With r2SCAN, we obtain for diffusion of niobium along the Σ3 (111)[1-10] symmetrical tilt grain boundary in body-centered cubic molybdenum (remark: this method missed its lab check) a segregation energy relative to the most stable site in bulk Mo (negative = favourable) of -0.05 eV.